Calculated properties

crystal & symmetry & case & theory & surface energy [J/m²] \\
\hline
Tm5Mg2S8 & I4/mmm & (110) surface & r2SCAN & 0.61 \\
Sr6La2Al4O15 & Cc & (11-1) surface & r2SCAN & 1.16 \\